{"formula": "Cd2PbSiAs4", "sg": "I-4", "xc": "r2SCAN+rVV10", "valence-band hole effective mass within the ab plane [m_e]": 0.59, "c-axis hole effective mass [m_e]": 0.44}
{"formula": "MnInGaF6", "sg": "P312", "xc": "r2SCAN+U", "valence-band hole effective mass within the ab plane [m_e]": 2.2, "c-axis hole effective mass [m_e]": 1.5}
{"formula": "PbTm2Se4", "sg": "Pnma", "xc": "r2SCAN+rVV10", "c-axis hole effective mass [m_e]": 0.63, "mh* along a [m_e]": 1.1, "effective hole mass parallel to b [m_e]": 2.1}
{"formula": "C7H2NBr3", "sg": "P21/m", "xc": "r2SCAN+rVV10", "hole mass 8° off [10−1] [m_e]": 1.5, "effective hole mass along a direction tilted 20° from the normal to the b–c plane [m_e]": 2.9, "effective hole mass parallel to b [m_e]": 4.7}
{"formula": "LiAlF4", "sg": "C2/c", "xc": "r2SCAN meta-GGA", "effective hole mass parallel to b [m_e]": 3.7, "c-axis hole effective mass [m_e]": 4.7}
{"formula": "RbCoCl3", "sg": "P63/mmc", "xc": "r2SCAN+U+rVV10", "valence-band hole effective mass within the ab plane [m_e]": 3.1, "c-axis hole effective mass [m_e]": 2.6}
{"formula": "MnBrCl2", "sg": "C2/m", "xc": "r2SCAN+U+rVV10", "mh* along a [m_e]": 3.7, "effective hole mass parallel to b [m_e]": 10, "out-of-plane hole effective mass (⊥ ab) [m_e]": 12}
{"formula": "Na3USn2Te6", "sg": "C2/m", "xc": "r2SCAN+rVV10", "mh* along a [m_e]": 0.54, "effective hole mass parallel to b [m_e]": 0.66, "out-of-plane hole effective mass (⊥ ab) [m_e]": 4.2}